DFT results

- SnPbTi2O6 in I4mm: vdW-DF2 formation energy from the elements -2.65 eV/atom
- Zr3Pt2RhZn3 in P-62m: OFR2 electronic density of states near the Fermi level (within about 0.2 eV) 0.691 states/eV per atom
- EuZn2GaSi in I4mm: r2SCAN single-crystal elastic constant C13 45.58 GPa, single-crystal elastic constant C33 142.2 GPa, single-crystal elastic constant C44 64.52 GPa, largest atomic spin magnetic moment 6.821 μ_B, Poisson's ratio νH in the Hill approximation 0.201, longitudinal sound speed in the polycrystalline material 4.632 km/s
- Ca4P2ClI in R-3m: HSE06 softest optical mode frequency at q = 0 (negative if unstable) 48.41 cm⁻¹
- AlBP2 in R3m, at 2 GPa: PET-OMat-S+D3(BJ) (machine-learned potential) average volume per atom 15.4 Å³ per atom
- B2CSe in I-42d: PBEsol Debye temperature ΘD from the average sound velocity 947.0 K
- NaBrF2 in P63/mmc: GW (G₀W₀@r2SCAN) calculated E_gap 5.61 eV
- Y2ZnPt3 in R-3m: r2SCAN bulk modulus B0 150 GPa